Computed values

low-density a-InGaZnO4 (ρ = 5.24 g/cm³), O atom (bonded to 2 Ga and 1 Zn; to 2 Ga and 2 Zn without the defect; 2.44 Å from the defect) at an O vacancy holding two H (charge +2; as one H on metal and a hydroxyl; the missing O was bonded to 2 Ga and 1 Zn; nearest metals Ga at 1.7 Å, Ga at 1.9 Å, In at 4.0 Å, Ga at 4.0 Å and Zn at 4.2 Å) | HSE06 on r²SCAN geometries (remark: such values missed their lab check; a learned potential made the glass; the sign means little, as η is near 1) | electric quadrupole coupling constant C_Q of the O-17 nucleus -4.65 MHz
amorphous indium zinc oxide with an atomic In:Zn ratio of 5:1, O atom (bonded to 3 In and 1 Zn at 2.04 to 2.24 Å), defect-free, quenched sample 1 | HSE06 on r²SCAN geometries (remark: such values missed their lab check; a learned potential made the glass) | electric quadrupole coupling constant C_Q of the O-17 nucleus -2.91 MHz
Al(dmap) adsorbed on Ni(111), dmap: 1-dimethylamino-2-propoxide | r²SCAN+rVV10//rev-vdW-DF2 (remark: the same calculation in rev-vdW-DF2 missed its lab check) | formation energy referenced to solid Al and gas-phase CH4, H2O, NH3 and H2 1.86 eV
solid Ti2(C6H15NSi)2(NMe2)4 (C6H15NSi has SMILES CC[Si]([N-2])(CC)CC), molecular crystal, space group P21/c, 2 formula units per primitive cell | PBE0-D4//rev-vdW-DF2 (remark: the same calculation in rev-vdW-DF2 missed its lab check on differences between like compounds; melting and decomposition are ignored; this method overstates metal-organics' vapor pressures, on average over tenfold) | log₁₀[p_vap(25 °C)/Pa] -3.7 | log₁₀[p_vap(200 °C)/Pa] 4.0 | log₁₀[p_vap(250 °C)/Pa] 5.2 | log₁₀[p_vap(300 °C)/Pa] 6.2 | subl. temp. (VP = 1 mmHg) 413 K
amorphous InGaZnO_x (In/Ga/Zn molar ratio 1/3/2), Ga atom (bonded to 5 O; 2.42 Å from the defect) at an O vacancy holding two H (charge +2; as one H on metal and a hydroxyl; the missing O was bonded to 1 In, 1 Ga and 2 Zn; nearest metals Ga at 1.7 Å, Zn at 2.1 Å, Zn at 2.3 Å, In at 2.8 Å and Ga at 3.5 Å) | r2SCAN (remark: not checked against measurements; a learned potential made the glass; without the cell's charged background, about 0.2 eV higher per unit of positive charge; with the core hole its sign may differ) | initial-state ΔBE(Ga 1s) vs. the Ga mean in the defect-free film 0.62 eV | initial-state gallium 1s core-electron binding energy minus that of the same atom without the defect 0.45 eV
gas-phase dissociation InH(NEt2) → InH + NEt2 | ωB97M-V//ωB97X-D3(BJ) (remark: not checked against measurements) | dissociation energy at 0 K 1.03 eV
baddeleyite (ZrO2), silicon substitutional on zirconium, charge -1, spin 1/2, about C1 symmetry, nucleus: O with 3 Zr at 2.08 to 2.14 Å, 2.83 Å from the atom with the most spin | HSE06 | atomic p spin population ρp (PAW sphere) 0.017 electrons
aqueous conversion of [ScF(H2O)5]²⁺ (octahedral, singlet) to [ScF(H2O)6]²⁺ (pentagonal bipyramidal, singlet), balanced by liquid water | ωB97M-V/SMD//B3LYP-D4 with no outer waters (remark: not checked against measurements) | Gibbs energy change under standard-state conditions at 25 °C 11.0 kJ/mol
gas-phase ion-pair formation e⁻ + Mg(OEt)2 → Mg(OEt)⁻ + OEt⁺ (rearranged) + e⁻ | PBE0-D3(BJ)//ωB97X-D3(BJ) (remark: not checked against measurements) | thermochemical onset at 0 K 8.93 eV
non-crystalline SiO2 with 4.1 surface OH groups per square nanometer, reaction [CH3O3S]* + Ru(EtCp)2 → EtCp* + [CH3O3S]Ru(EtCp) (Ru(EtCp)2 = bis(ethylcyclopentadienyl)ruthenium) at a full inhibitor layer of methanesulfonic acid (bound by MeSO3H + OH* → CH3SO3* + H2O; 3.4 per nm²), less one molecule per cell,, 1.45 nm² cell | r²SCAN+rVV10 (remark: not checked against measurements; one patch of a glass that a learned potential made; the slab has a lower form) | energy of the adsorbed products relative to the separated reactants 2.10 eV | energy of the separated products relative to the separated reactants 2.77 eV
CaCu5-type SrCu5 in P6/mmm, r2SCAN structure | PBEsol | ρ₀λ product along a (constant mean free path approximation) 13.5 ×10⁻¹⁶ Ω m² | (ρ₀λ)_c, constant mean free path 7.30 ×10⁻¹⁶ Ω m² | resistivity-mean free path product ρλ in the constant-λ approximation (from the orientationally averaged conductivity) 10.5 ×10⁻¹⁶ Ω m²
gas-phase DEA reaction (COF)2 + e⁻ → CFCFO⁻ + O, parent molecule: oxalyl fluoride | B2GP-PLYP-D3(BJ)//ωB97X-D3(BJ) (remark: not checked against measurements) | thermochemical onset at 0 K 5.36 eV